Calculated properties

MgZnO2 in R-3m was studied in r2SCAN+rVV10, where its orientationally averaged effective hole mass (harmonic average) equals 1.185 mₑ. Ge3Si3N8 in Pm (-3% uniaxial strain along [001]) was studied in DFT-PBEsol, where its orientationally averaged effective hole mass (harmonic average) equals 1.250 mₑ and its uniaxial stress (tension positive) equals -7.004 GPa. Within DFT-PBEsol, CsBaI3 in Pnma is found to have an orientationally averaged effective hole mass (harmonic average) of 1.013 mₑ. Sc3In2N5 in I4/mmm was studied in DFT (LDA) (remark: doubtful: the gap is so narrow that the bands may be inverted), where its orientationally averaged effective hole mass (harmonic average) equals 0.523 mₑ. LiAuTe in Fddd was studied in DFT-PBE, where its orientationally averaged effective hole mass (harmonic average) equals 0.584 mₑ. GaAl5P6 in Cm was studied in DFT-PBEsol, where its orientationally averaged effective hole mass (harmonic average) equals 0.318 mₑ. Within DFT-PBE, HfGeSi4N8 in I-4 (+1.5% uniaxial strain along [001]) (remark: doubtful) is found to have an orientationally averaged effective hole mass (harmonic average) of 2.124 mₑ. Ta3VO10 in Pm was studied in DFT-PBE, where its orientationally averaged effective hole mass (harmonic average) equals 1.830 mₑ.